DFT results

| formula | symmetry | system | measured | theory | remark | result |
|---|---|---|---|---|---|---|
| Zr | Fm-3m | - | Zr (hexagonal, P63/mmc): bulk modulus = 91 GPa | rVV10 | - | bulk modulus B 93 GPa |
| W4MoN5 | P-6m2 | - | - | DFT (r2SCAN) | - | a-axis length 2.858 Å; c-axis length 14.47 Å; D_calc 14.62 g/cc; average distance from each atom to its closest neighbor 2.180 Å; shortest N nearest-neighbour distance 2.150 Å; maximum first-shell bond length around nitrogen 2.234 Å |
| Cd₂Zn₃Te₅ | I4̄m2, tetragonal | - | - | Stillinger-Weber (force field) | - | bulk modulus B 48 GPa |
| MoTiSe₃Te | Cm, monoclinic | - | - | rev-vdW-DF2 | - | cell volume per atom 22.0 Å³ per atom |
| HfCo4Ge3 | I4/mmm | - | - | DFT-PBEsol | - | net magnetization 0.22 μ_B/atom |
| NbCo₃NiAg | R3m, rhombohedral | pressurized to 6 GPa | - | DFT (r2SCAN) | - | D(E) averaged from about 0.2 eV below to about 0.2 eV above E_F 0.782 states/eV per atom; spin polarisation of the electronic states near the Fermi level -31.84 %; highest spin magnetic moment among all atomic sites 1.598 μ_B |
| InMn₂Rh₃ | P4/mmm, tetragonal | uniaxial strain ∥ [001]: +1.6% | - | LDA (VWN) | - | net magnetization 1.37 μ_B/atom |
| In₄Ga₃P₅As₂ | R3m, rhombohedral | - | - | optPBE-vdW | doubtful: it includes the strain energy of another functional's geometry | ΔE_f 0.01 eV/atom |
| MgCdHgS3 | C222 | - | - | hybrid DFT (HSE06) | - | cell volume per atom 24.7 Å³ per atom |
| La₂Ir₃CuAl₄ | P4̄m2, tetragonal | - | - | hybrid DFT (HSE06) | without LO-TO splitting | highest phonon wavenumber at q = 0 (without LO–TO splitting) 343 cm-1 |
| Cd₄SnSiO₈ | P2/m, monoclinic | pressurized to 4.5 GPa | - | LAK | - | CBM effective mass 0.21 m0 |
| Na3Sc3Ga2N6 | P-6 | +1.6% biaxial strain in the (0001) plane, other dimensions held | - | DFT (r2SCAN) | - | strain energy per atom 3.679 meV/atom; average in-plane stress (tensile positive) 2.746 GPa |
| Mg₂ZrPbO₆ | R3, rhombohedral | - | - | TPSS | - | calculated minimum direct energy gap 2.336 eV |
| CdHg₃S₄ | R3m, rhombohedral | uniaxial strain ∥ [11̄00]: +2.4% | - | PET-OMAD-S+D3(BJ) (machine-learned potential) | - | strain energy per atom 1.786 meV/atom; uniaxial stress (+ tensile, − compressive) 0.996 GPa |
| Hf4ZrFe5 | P4/mmm | - | - | DFT-PBEsol | - | a-axis length 3.110 Å; c-axis length 15.55 Å; D_calc 11.97 g/cc; average distance from each atom to its closest neighbor 2.691 Å |
| GaAlP2 | P3m1 | - | - | DFT-PBEsol | without LO-TO splitting | highest phonon wavenumber at q = 0 (without LO–TO splitting) 444 cm-1 |
| C₅H₄O₃ | P2₁/c, monoclinic | pressurized to 6 GPa | - | vdW-DF2 | - | harmonic mean of the directional hole effective masses 3.458 m0 |
| MoWPt₄Si₆ | Pm, monoclinic | (001) in-plane biaxial strain of -3%, no out-of-plane cell relaxation | - | rSCAN | - | D(E) averaged from about 0.4 eV below to about 0.4 eV above E_F 0.193 states/eV per atom |
| Hf₃MoN₃ | R3m, rhombohedral | pressurized to 3 GPa | - | PBEsol+DMFT | - | largest persistent d-electron local moment in the paramagnet 0.281 μ_B; largest instantaneous d-electron local moment 1.736 μ_B; QP mass enhancement 1.117 |
| GeSe2 | I-42d | +1.6% biaxial strain in the (001) plane | - | DFT-PBEsol | - | CBM effective mass 0.57 m0 |
| Ti3VO8 | C222 | -0.75% biaxial strain in the (100) plane | - | DFT-PBEsol | - | calculated band gap E_g 0.00 eV |
| SnSi₄Ge₄C | Cm, monoclinic | (100) in-plane biaxial strain of +2.25%, no out-of-plane cell relaxation | - | hybrid DFT (HSE06) | - | strain energy per atom 12.76 meV/atom; average in-plane stress (tensile positive) 4.350 GPa |
| NaInMoF₆ | P312, trigonal | in the unit cell of NaInTiF₆ | - | PET-OMat-S (machine-learned potential) | - | elastic constant C44 10.97 GPa; isotropic Poisson ratio (VRH) 0.340; polycrystalline longitudinal sound velocity 3.308 km/s; shear sound speed (polycrystalline) 1.630 km/s; Debye temperature derived from elastic moduli 207.6 K |
| Co₄SiGe | Pmn2₁, orthorhombic | - | - | AM05 | - | net magnetization 0.21 μ_B/atom |